Calculated properties

crystal & symmetry & method & atomic volume [Å3/atom] \\
\hline
strontium palladium oxide SrPdO$_{2}$ & P4/mmm & r2SCAN & 14.2 \\